At the r2SCAN+U level, potassium manganese chloride (KMnCl3) (space group P4/mbm, tetragonal) shows a shear modulus of 17.3 GPa, a Young's modulus of 44.5 GPa, a Poisson ratio of 0.28, a density of 2.66 g/cm³, a hydrostatic bulk modulus of 34.2 GPa and a universal anisotropy index of 0.10. When KMnCl3 (tetragonal perovskite) is measured, the density is 2.67 g/cm³ (flotation in toluene).
According to r2SCAN shifted to the HSE06 gap, lithium lead plutonium sulfide (Li2Pb3PuS6) (space group C2/m, monoclinic) has a refractive index at 589 nm (nearly perpendicular to the bc plane) of 2.92, a refractive index at 589 nm (along b) of 3.03 and a refractive index at 589 nm (at 3° from c) of 3.12.
According to r2SCAN+U+rVV10, NaNi4(CO3)3(OH)3·3H2O (space group P6_3, hexagonal) has a shear modulus of 38.5 GPa, a Young's modulus of 97.6 GPa, a Poisson ratio of 0.27, a density of 3.26 g/cm³, a hydrostatic bulk modulus of 70.4 GPa and a universal anisotropy index of 0.13. When NaNi4(CO3)3(OH)3·3H2O (P63) is measured, the density is 3.193 g/cm³ (kambaldaite, calculated from unit cell, X-ray).
At the r2SCAN level, Y6GeS4 (space group Cmcm, orthorhombic) shows a permittivity at 633 nm (ε1) of -4.4 and a permittivity at 633 nm (ε2) of 7.7.
According to r2SCAN+rVV10, Ti2PS2 (space group R-3m, rhombohedral) has a bulk modulus of 56 GPa.
According to r2SCAN shifted to the HSE06 gap, YKP4O12 (space group C2/c, monoclinic) has a refractive index at 589 nm (along b) of 1.61, a refractive index at 589 nm (at 8° from a) of 1.61 and a refractive index at 589 nm (nearly perpendicular to the ab plane) of 1.63.
At the r2SCAN level, intermetallic FeNi3 (space group C2/m, monoclinic) shows a formation energy of -0.05 eV per atom.
At the r2SCAN+rVV10 shifted to the HSE06 gap level, C17H20N2 (space group P2_1, monoclinic) shows a refractive index at 589 nm (at 42° from a) of 1.69, a refractive index at 589 nm (along b) of 1.88 and a refractive index at 589 nm (at 43° from c) of 2.14.